Calculated properties

BeAs2 [No. 98]; HSE; calculated smallest direct gap 1.54 eV
cubic perovskite BeRbF3; HSE; calculated smallest direct gap 9.49 eV; mass per unit volume 4.53 g/cm3; energy relative to competing phases 488 meV atom⁻¹